compound	space group	case	functional	remark	highest optical phonon frequency at Γ [1/cm]
CdBr$_{2}$ (cadmium bromide)	P3m1, #156	-	r²SCAN+rVV10	without LO-TO splitting	185
Mg$_{2}$SnZnO$_{4}$ (magnesium tin zinc oxide)	Pmm2, #25	-	DFT (PBEsol)	without LO-TO splitting	532
RbK4CuO2S	P4/mmm	-	DFT (r2SCAN)	without LO-TO splitting	642
La$_{2}$SbO$_{2}$	I4/mmm, #139	-	DFT (r2SCAN)	without LO-TO splitting	439
cubic Mg$_{2}$Ge	-	-	HISS	without LO-TO splitting	263
CrSnO$_{2}$ (chromium tin oxide)	P6$_{3}$/mmc, #194	ε$_{biax}$ = +1.5% in the (11$\bar{2}$0) plane	PET-OMat-S (machine-learned potential)	without LO-TO splitting	546
KLaGeF$_{6}$	P3, #143	-	hybrid DFT (HSE06)	without LO-TO splitting	445
L10 VPt	-	ε$_{biax}$ = +1% in the (001) plane	MEAM (force field)	without LO-TO splitting	498
Ca2ScRuO6	Fm-3m	-	hybrid DFT (HSE06)	not the ground state; without LO-TO splitting	895
AgLiIn$_{2}$Se$_{4}$ (silver lithium indium selenide)	I$\bar{4}$, #82	with the lattice vectors of NaLiIn$_{2}$Se$_{4}$	DFT (PBEsol)	without LO-TO splitting	265
Mg$_{2}$CoSn intermetallic	P6$_{3}$/mmc, #194	-	DFT (r2SCAN)	without LO-TO splitting	290
LaAgPdAu intermetallic	Pmmm, #47	-	DFT (PBEsol)	without LO-TO splitting	144
BePb$_{3}$S$_{4}$ (beryllium lead sulfide)	C2/m, #12	-	PET-OMat-S (machine-learned potential)	without LO-TO splitting	944
MgZrGa$_{6}$ intermetallic	P4/mmm, #123	-	DFT (PBEsol)	without LO-TO splitting	246
Nb$_{2}$V$_{3}$Fe intermetallic	R$\bar{3}$m, #166	ε$_{biax}$ = +3% in the (0001) plane	SevenNet-l3i5 (machine-learned potential)	without LO-TO splitting	359
YTi2Ru3	P4/mmm	-	PET-OMat-S (machine-learned potential)	without LO-TO splitting	337
Sc$_{2}$In$_{2}$AlN$_{5}$ (scandium indium aluminum nitride)	R$\bar{3}$m, #166	-	hybrid DFT (HSE06)	without LO-TO splitting	700
Be$_{2}$Zn$_{2}$SeTe$_{3}$	Cm, #8	-	PET-MAD-S 1.6 (machine-learned potential)	without LO-TO splitting	484
Ba$_{2}$BiSbO$_{6}$	R$\bar{3}$, #148	P = 2 GPa	DFT (r2SCAN)	without LO-TO splitting	699
AgHg$_{2}$InSe$_{4}$ (silver mercury indium selenide)	I$\bar{4}$2m, #121	-	PET-MAD-S 1.6 (machine-learned potential)	without LO-TO splitting	197
Cd$_{3}$ZnTe$_{4}$ (cadmium zinc telluride)	P$\bar{4}$m2, #115	-	DFT (r2SCAN)	without LO-TO splitting	175
CaF2-type CoSi$_{2}$	-	-	DFT (r2SCAN)	without LO-TO splitting	348
AgCu$_{3}$O$_{2}$ (silver copper oxide)	P2, #3	with the lattice vectors of InCu$_{3}$O$_{2}$	MACE-MPA-0+D3(BJ) (machine-learned potential)	doubtful: it relaxed to a cell whose proportions differ from the given one's by over 8%; without LO-TO splitting	583
Heusler ScCo$_{2}$Sn	-	-	HISS	doubtful; without LO-TO splitting	266
BeHgZnTe3	Imm2	-	revPBE0	without LO-TO splitting	444
NbGa intermetallic	Cmcm, #63	-	DFT (PBEsol)	without LO-TO splitting	304
CsAsSTe	R3m	-	DFT (r2SCAN)	without LO-TO splitting	234
Y$_{2}$ScInN$_{4}$ (yttrium scandium indium nitride)	Cmmm, #65	ε_[010] = -2%, uniaxial	DFT (r2SCAN)	without LO-TO splitting	645
Mg$_{2}$As$_{2}$S$_{4}$BrCl	Cm, #8	-	MACE-MPA-0 (machine-learned potential)	without LO-TO splitting	371
L12 ZnPt$_{3}$	-	-	DFT-LDA	without LO-TO splitting	203
Pb$_{2}$SeTe	P4/nmm, #129	ε$_{biax}$ = +1.6% in the (001) plane	SOGGA	without LO-TO splitting	125
NaAlS$_{2}$ (sodium aluminum sulfide)	I$\bar{4}$m2, #119	-	MACE-MPA-0 (machine-learned potential)	without LO-TO splitting	455